DFT results

reduced-density amorphous InGaZnO$_4$ (ρ = 5.53 g cm⁻³), H atom (of a hydroxyl; nearest O at 0.968 and 2.69 Å; its O has Zn at 1.97 Å (which has 4 O), Ga at 2.21 Å (5 O), In at 2.25 Å (6 O)) at interstitial H (charge +1; as a hydroxyl; nearest metals Zn at 2.5 Å, Ga at 2.7 Å, In at 2.8 Å, Zn at 2.9 Å and Zn at 3.0 Å) by DFT-r2SCAN (remark: such values missed their lab check, which had only other elements; a learned potential made the glass) => quadrupole coupling C_Q of ²H 0.297 MHz, field-gradient asymmetry η 0.01